{"formula": "Ge7Si", "sg": "Pm", "case": "neutral Ge vacancy (site 2 of 7), 32-atom cell", "xc": "revTPSS", "remark": "doubtful: the moment doesn't fit the electron count, so bands are partly filled on this k-mesh", "net magnetic moment of the simulation cell (spin only) [μB]": 0.518, "maximum local spin moment [μB]": 0.118}
{"formula": "NpCs2Br6", "sg": "Fm-3m, cubic", "case": "K substituting for Cs, 1 out of 8", "xc": "r2SCANh", "net magnetic moment of the simulation cell (spin only) [μB]": 12, "maximum local spin moment [μB]": 3.114}